transition-state theory on RPBE with r2SCAN+rVV10's prefactor run on single P atom adsorbed on W(100) (remark: the same calculation in r2SCAN+rVV10 missed its lab check on barriers) finished: rate per path of hopping in the second easiest direction (25 °C) = 4.8e-16 s⁻¹, rate per path of hopping in the second easiest direction (100 °C) = 2.3e-10 s⁻¹, rate per path of hopping in the second easiest direction (250 °C) = 0.00066 s⁻¹, rate per path of hopping in the second easiest direction (400 °C) = 2.6 s⁻¹